Computed values

We ran harmonic transition-state theory on rev-vdW-DF2 on MoO₂I₂* → MoOI₂* + O* on Mo(321) already carrying 5.4 × 10¹⁴ I adatoms/cm² (cell cross-section 1.11 nm^2) (remark: this method missed its lab check on clean surfaces' barriers; the layer rearranges into a higher form than its reference, and a lower one may exist; the barrier may be far too high, as the path may not begin at the reactant's lowest pose; may be too fast, as any rise to the separated fragments isn't counted) and found that its log10 of the forward rate constant in s⁻¹ at 200 °C is 4.5, its log10 of the forward rate constant in s⁻¹ at 300 °C is 6.0 and its log10 of the forward rate constant in s⁻¹ at 400 °C is 7.0.
When the reaction Ta(CH3OH)N* → TaN* + CH3OH* on N-terminated ε-TaN(10-11) is calculated with harmonic transition-state theory on rev-vdW-DF2 (remark: this method missed its lab check on barriers), the log10 of the forward rate constant in s⁻¹ at 200 °C is 2.6, the log10 of the forward rate constant in s⁻¹ at 300 °C is 4.4, the log10 of the forward rate constant in s⁻¹ at 400 °C is 5.6 and the log10 of the reverse rate constant in s⁻¹ at 300 °C, per site at unit coverages is 3.7.
We ran harmonic transition-state theory on rev-vdW-DF2 on the reaction Al(C2H5)Cl* → AlCl* + C2H5* on Al/Cu-terminated η2-CuAl(001) (axes b < c < a) (remark: this method missed its lab check on barriers) and found that its log10 of the forward rate constant in s⁻¹ at 200 °C is 6.1, its log10 of the forward rate constant in s⁻¹ at 300 °C is 7.2, its log10 of the forward rate constant in s⁻¹ at 400 °C is 7.9 and its log10 of the reverse rate constant in s⁻¹ at 300 °C, per site at unit coverages is 7.3.
When the reaction iPr-dad* + O* → CH3CH(CH3)NCHCHNC(CH3)CH3* + OH* on Ni(111) (iPr-dad: 1,4-diisopropyl-1,4-diazabutadiene) is calculated with harmonic transition-state theory on r2SCAN+rVV10//rev-vdW-DF2 (remark: the same calculation in rev-vdW-DF2 missed its lab check on barriers), the log10 of the forward rate constant in s⁻¹ at 200 °C, per site at unit coverages is 4.1, the log10 of the forward rate constant in s⁻¹ at 300 °C, per site at unit coverages is 5.7, the log10 of the forward rate constant in s⁻¹ at 400 °C, per site at unit coverages is 6.9 and the log10 of the reverse rate constant in s⁻¹ at 300 °C, per site at unit coverages is 3.8.